Q: What does r2SCAN give for the (Ru_Si + Si_Ru) defect complex in RuSc<sub>3</sub>Si<sub>3</sub> in Pnma (charge: 0)?
A: The energy to exchange two nearby atoms is 1.83 eV.

Q: What does r2SCAN give for the (Co_Ru + Ru_Co) defect complex in Ru<sub>2</sub>CoZr<sub>3</sub> in P4/mmm (charge: 0)?
A: The energy to exchange two nearby atoms is 0.05 eV.

Q: What does r2SCAN give for the (Ga_Y + Y_Ga) defect complex in yttrium gallium garnet (YGG) (charge: 0)?
A: The energy to exchange two nearby atoms is 2.82 eV.

Q: What does r2SCAN give for the (Pt_Si + Si_Pt) defect complex in PtCaSi<sub>3</sub> in I4mm (charge: 0)?
A: The energy to exchange two nearby atoms is 0.53 eV.